{"formula": "pristine surface of amorphous InGaZnO4", "case": "surface Ga atom (bonded to H and 3 O; 1.8 Å below the adsorbate-free surface's top heavy atom) beside reacted SiH4 (split into SiH3 (on O) and H (on Ga)), areal coverage of 0.86 per square nanometer", "xc": "HSE06 ΔSCF on r2SCAN+rVV10 geometries", "remark": "its lab check passed, but had no case like this; one small patch, and a learned potential made the glass; its calibration, in a metal, may not carry over; other products may be lower", "Ga 2p3/2 XPS peak position on a binding-energy scale zeroed at the adsorbate-free surface's vacuum level and calibrated with one measured line [eV]": 1123.09}
{"formula": "an O vacancy with added 2 H near the interface of amorphous SiO2 on amorphous InGaZnO4 (model 2)", "case": "0.4 Å into the amorphous SiO2 from interface 1", "xc": "TASK", "remark": "one site in one model; shallow levels aren't counted; the passivant doesn't stay bonded at the defect; includes a wider rearrangement of the stack; its depth differs with its charge", "equilibrium charge state for E_F = E_VBM of a-InGaZnO4 [e]": 4, "stable charge state at the CBM of amorphous InGaZnO4 [e]": 0.00}
{"formula": "gaseous GeH2Me2", "case": "name: dimethylgermane", "xc": "ωB97M-V//ωB97X-D3(BJ)", "energy of the optimised cation relative to the vertically ionised molecule [eV]": -1.02}
{"formula": "the gas-phase dissociative electron attachment e⁻ + W(O)H2 → WH2⁻ + O", "xc": "CCSD(T)//ωB97X-D3(BJ)", "remark": "not checked against measurements; some of this molecule's thresholds have a large triples correction", "0 K thermochemical limit for the reaction [eV]": 6.87}
{"formula": "O-vacancy defect in a-In-Ga-Zn-O of metal composition In:Ga:Zn = 1:3:2 (atomic)", "case": "mean over 4 sites with 3 Ga around the O site, Fermi level at the conduction band minimum, against ½O2", "xc": "DFT-HSE06", "remark": "a learned potential made the glass; not checked against measurements", "defect formation energy E^f[X^q] for q = +2 [eV]": 3.91, "defect formation energy E^f[X^q] for q = 0 [eV]": 4.00}
{"formula": "elementary step H2* + Br* → HBr* + H* on Al3Sc(111) with mixed Al/Sc termination", "xc": "optB88-vdW//rev-vdW-DF2", "remark": "not checked against measurements", "surface reaction energy ΔE, each adsorbate in its own cell [eV]": 1.33}
{"formula": "t-ZrO2 (space group P42/nmc) with uncompensated vacancies on 1.56% of the O sublattice", "case": "no external stress, supercell composition Zr32O63", "xc": "r2SCAN+rVV10", "remark": "not checked against measurements", "shortest pseudocubic lattice parameter [Å]": 5.080, "intermediate pseudocubic lattice constant [Å]": 5.080, "longest cell edge in the pseudocubic setting [Å]": 5.196}
{"formula": "wz-Al0.67Sc0.33N with O impurities on 6.25% of anion lattice sites, compensated by vacancies on 2.08% of cation lattice sites", "case": "cell and ions relaxed to zero stress, single Al31Sc16N45O3 SQS cell", "xc": "DFT (LDA)", "remark": "the same calculation in r2SCAN+rVV10 missed its lab check", "ε∞ (E ⊥ c)": 5.22, "ε_zz^∞ (z ∥ c)": 5.45}